Computed values

| crystal | symmetry | system | theory | result |
|---|---|---|---|---|
| In4Al2P5Sb | P1 | substitutional S impurity at the P site (site 5 of 5), 1/10 substitution | r2SCAN meta-GGA | length of lattice vector a 4.172 Å; unit-cell parameter b 7.179 Å; length of lattice vector c 11.01 Å; mean dopant-site bond length (CN = 4) 2.609 Å; change in cell volume per atom 1.104 % |
| Co2Pt | - | (001) film, about 11 Å thick | DFT (PBEsol) | length of lattice vector a 3.647 Å; unit-cell parameter b 3.647 Å; mean nearest-neighbor separation 2.488 Å; vertical height h between the lowest and highest atoms 9.040 Å |